First-principles data

formula  case  method  remark  E_a,rev (largest minimum-to-saddle rise) [eV]
a-SiO2 surface, OH coverage 4.1 nm⁻²  reaction O-SiMe2(NMe2)* + H2O → O-SiMe2(OH)* + HNMe2 (co-reactant's ligand exchange; following O-H* + SiMe2(NMe2)2 → O-SiMe2(NMe2)* + HNMe2; the grafted Si is bonded to one O of the surface), A = 1.45 nm² per surface cell  ωB97M-V//r2SCAN+rVV10 with a CCSD(T) cluster correction  r2SCAN+rVV10 missed its lab check on barriers; a higher saddle may lie on the way; one patch of a glass that a learned potential made; the saddle covers only a later part of the step; the saddle covers only part of the step  0.95